Computed values

C6H6N2O4S (space group Cc) | HSE06+D3 | minimum distance from C to its nearest neighbors 1.081 Å | maximum distance from C to its first-shell neighbors 1.453 Å
WCo6 (space group I4/mmm) | DFT-r2SCAN | spin polarization ratio near the Fermi energy -44.63 % | maximum local spin moment 1.942 μ_B
LiZnAs (space group P63mc) | M11-L | theoretical minimum direct band gap 1.518 eV [lab value: LiZnAs (F-43m): band gap = 1.5 eV (direct)]
MgAg5Al4 (space group P4/mmm), on the lattice of MgPd5Al4 | DFT-r2SCAN | DOS within ~0.2 eV of E_F 0.209 states/eV per atom